Calculated properties

Formula	System	Theory	Remark	E_seg at the most favorable segregation site, relative to a substitutional site in bulk Ir (negative if bound) [eV]
Co impurity at the Σ9 (114)[1-10] symmetric tilt grain boundary in face-centered cubic Ir	Γ = 1/1.25 atoms/nm²	PBEsol	the same calculation in r2SCAN missed its lab check	-0.34